Computed values

According to DFT-LDA, RuNi6Cu (P4/mmm, #123) (remark: doubtful: it includes the strain energy of another functional's geometry) has a formation enthalpy of 0.07 eV per atom.
According to DFT-LDA, NaLaZr2O6 (R3, #146) (remark: doubtful: it includes the strain energy of another functional's geometry) has a formation enthalpy of -3.55 eV per atom.
At the DFT (PBEsol) level, TiMnRh2 (P4/mmm, #123) (on the lattice of TiMnCo2) shows an average DOS within approximately ±0.2 eV of the Fermi level of 0.749 states/eV per atom, a mean carrier speed at the Fermi energy of 3.693 10⁵ m/s, a DOS spin polarization near EF of 3.59 %, a largest single-site spin moment (m_max) of 3.184 μ_B, a magnetocrystalline anisotropy energy (positive for an easy axis) of -0.034 meV/atom and a MAE per unit volume (positive for easy-axis anisotropy) of -0.453 MJ/m³.
According to HSE06 hybrid DFT, Ca2SnN2 (C2/m, #12) has a Debye temperature from elastic constants of 451.7 K.